Calculated properties

## Ti4RhAg [P4/mmm]
r2SCAN+SOC results
density of states within about 0.2 eV of the Fermi level: 0.550 states/eV per atom

## AlYAg [#194]
DFT-PBEsol results
density of states within about 0.2 eV of the Fermi level: 0.620 states/eV per atom
shear modulus (Hill average): 45.89 GPa
Young's modulus (Hill average): 115.5 GPa
elastic constant C11: 170.4 GPa
elastic constant C12: 57.47 GPa
elastic constant C13: 53.39 GPa

## Au$_{2}$W$_{3}$Ti$_{3}$ [#155]
DFT-HSE06 results
density of states within about 0.2 eV of the Fermi level: 0.640 states/eV per atom

## InAgSn [#129]
WC results
density of states within about 0.2 eV of the Fermi level: 0.354 states/eV per atom

## TiMoN2 [I41/amd]
WC results
density of states within about 0.2 eV of the Fermi level: 0.608 states/eV per atom

## CTi2 [P-3m1]
DFT-PBEsol results
density of states within about 0.2 eV of the Fermi level: 0.758 states/eV per atom
mean Fermi velocity: 2.465 10⁵ m/s

## Ga$_{4}$V$_{2}$Hf [#139]
DFT (LDA) results
density of states within about 0.2 eV of the Fermi level: 0.341 states/eV per atom

## CuPt$_{4}$ [#139]
DFT-PBEsol results
density of states within about 0.2 eV of the Fermi level: 1.482 states/eV per atom